DFT results

With rSCAN, we obtain for the (11-20) surface of YTeCl (P63mc) (8.5 Å film) (remark: doubtful: it includes the strain energy of another functional's geometry) a surface energy of 0.44 J m-2.

Calculations on the (100) facet of orthorhombic SbGa$_{2}$P$_{2}$As (Imm2) (3.9 Å film) with GGA-PBE yield a surface energy of 0.49 J m-2.

Calculations on the (100) surface of MgSiO3 (C2/m) (6.3 Å film) with LAK (remark: doubtful: it includes the strain energy of another functional's geometry) yield a surface energy of 0.35 J m-2.

Calculations on the (100) facet of orthorhombic FeTeS (Pmn2$_{1}$) (7.2 Å film) with PET-OMat-S (machine-learned potential) yield a surface energy of 0.79 J m-2.

With LDA, we obtain for the (100) facet of orthorhombic Ga$_{5}$NP$_{3}$As (Imm2) (5.6 Å film) (remark: doubtful: it includes the strain energy of another functional's geometry) a surface energy of 1.01 J m-2.

Calculations on the (010) facet of monoclinic Ga$_{3}$Pd$_{7}$ (C2/m) (8.2 Å film) with GGA-PBE yield a surface energy of 1.37 J m-2.

Calculations on the (10-10) surface of anti-CdI2-type Ti2O (P-3m1) (12.8 Å film) with MACE-MPA-0 (machine-learned potential) yield a surface energy of 2.07 J m-2.

With GGA-PBEsol, we obtain for the (100) surface of CaZrAl2Pb2 (I4mm) (6.4 Å film) (remark: doubtful: it includes the strain energy of another functional's geometry) a surface energy of 1.01 J m-2.

With PBEsol+D3(BJ), we obtain for the (110) surface of zinc-blende GaN (F-43m) (9.5 Å film) (remark: doubtful: it includes the strain energy of another functional's geometry) a surface energy of 2.48 J m-2.

Calculations on the (010) surface of Mg5ZnO6 (Cmmm) (6.3 Å film) with SevenNet-0 (machine-learned potential) yield a surface energy of 0.87 J m-2.

Calculations on the (001) facet of orthorhombic NbPSe (Immm) (18.6 Å film) with GGA-PBE (remark: doubtful: it includes the strain energy of another functional's geometry) yield a surface energy of 0.93 J m-2.

With PET-OMat-S (machine-learned potential), we obtain for the (110) facet of rock salt YSb (6.5 Å film) a surface energy of 1.06 J m-2.